Simulation summary

Formula & System & Method & Result \\
\hline
saddle point for the gas-phase SnCl4 + GeH4 → SnHCl3 + GeH3Cl ligand-exchange reaction & singlet path & ωB97X-D3(BJ) & Sn···Cl separation in the bond undergoing cleavage 2.47 Å; Mayer bond index of the breaking Sn···Cl bond 0.64; Ge···H separation in the bond undergoing cleavage 1.81 Å; Mayer bond index of the breaking Ge···H bond 0.40; length of the forming Sn–H bond 1.83 Å; Mayer bond index for the forming Sn-H bond 0.52 \\
the gas-phase ligand exchange Sn(N(CH3)2)4 + AlCl3 → Sn(N(CH3)2)3Cl + Al(N(CH3)2)Cl2 & - & ωB97X-D3(BJ) & d(Sn–Cl) of the new bond in the first product 2.35 Å; Mayer bond index for the Sn-Cl bond formed in the first product 0.95; Hirshfeld partial charge on the Sn atom of the first product 0.64 e; distance between the newly bonded Al and N atoms in the second product 1.75 Å; Mayer bond order of the second product's new aluminum–nitrogen bond 1.25; q_Hirshfeld(Al) in product 2 0.55 e \\